Simulation summary

harmonic transition-state theory on r2SCAN+rVV10//rev-vdW-DF2 run on reaction Ru(CH2CHCHCH2)(PhEt)* → Ru(PhEt)* + CH2CHCHCH2* on Ru(0001) precovered with 7.5 CO per nm², 1.59 nm² cell, PhEt: ethylbenzene (remark: the same calculation in rev-vdW-DF2 missed its lab check on clean surfaces' barriers; a lower path may have been missed; only an estimate, as no saddle converged; may be too fast, as any rise to the separated fragments isn't counted) finished: log10 of the reaction probability per collision from the gas (300 °C, if the layer doesn't block it) = -0.4
harmonic transition-state theory on optB88-vdW//rev-vdW-DF2 run on reaction MoCp(CO)2(NO)* → Mo(cyclo[CCHCHCHCH])(CO)2(NO)* + H* on Mo(321) precovered with 1.8 (Cp) per nm², periodic surface cell of 1.67 square nanometres (remark: the same calculation in rev-vdW-DF2 missed its lab check on clean surfaces' barriers; may be too fast, as any rise to the separated fragments isn't counted) finished: log10 of the reaction probability per collision from the gas (300 °C, if the layer doesn't block it) = 0.0
harmonic transition-state theory on RPBE//rev-vdW-DF2 run on the reaction Ir(CH2CHCH2)(CO)3* → Ir(CH2CCH2)(CO)3* + H* on Ir(111) precovered with 7.4 O per nm², 1.61 nm² cell (remark: the barrier may be far too high, as the path may not begin at the reactant's lowest pose; may be too fast, as any rise to the separated fragments isn't counted) finished: log10 of the reaction probability per collision from the gas (300 °C, if the layer doesn't block it) = -13.9
harmonic transition-state theory on r2SCAN+rVV10//rev-vdW-DF2 run on the reaction CH3CH2I* → C2H5* + I* on Rh(111) precovered with 3.0 CH2CHCH2 per nm², 1.01 nm² cell (remark: the same calculation in rev-vdW-DF2 missed its lab check on clean surfaces' barriers; any barrier to entering the layer is left out; the slab's lower magnetic state isn't used) finished: log10 of the reaction probability per collision from the gas (300 °C, if the layer doesn't block it) = 0.0